{"formula": "TaZnAcO₅", "sg": "C2/c", "xc": "r2SCAN", "energy offset between the first and second valence bands [eV]": 0.12}
{"formula": "WSeS", "sg": "P-6m2", "xc": "r2SCAN+rVV10", "energy offset between the first and second valence bands [eV]": 0.49}
{"formula": "Sn₂Tl₂KBr₇", "sg": "Imm2", "xc": "r2SCAN+rVV10", "energy offset between the first and second valence bands [eV]": 0.21}
{"formula": "Ba₄P₂O", "sg": "I4mm", "xc": "r2SCAN+rVV10", "energy offset between the first and second valence bands [eV]": 0.00}
{"formula": "InTe", "sg": "R-3m", "xc": "r2SCAN+rVV10", "energy offset between the first and second valence bands [eV]": 0.99}
{"formula": "SnCeAsN", "sg": "R-3m", "xc": "r2SCAN+rVV10", "energy offset between the first and second valence bands [eV]": 0.68}
{"formula": "C₁₅H₁₀ClNOS₂", "sg": "P-1", "xc": "r2SCAN+rVV10", "energy offset between the first and second valence bands [eV]": 0.00}
{"formula": "C₂₂H₁₆N₂O₂", "sg": "P-1", "xc": "r2SCAN+rVV10", "energy offset between the first and second valence bands [eV]": 0.88}